m-HfO2, Hf-site Ta complexed with Hf-site Ba, M_tot = 1 μ_B at q = 0, M_tot = 0 μ_B at q = -1, metastable state at q = -1
functional: HISS
remark: one charge is never the lowest (negative U); the host also self-traps holes; such barriers missed their lab check, and real ones can be far lower
Marcus barrier for hole capture in charge state -1: 0.01 eV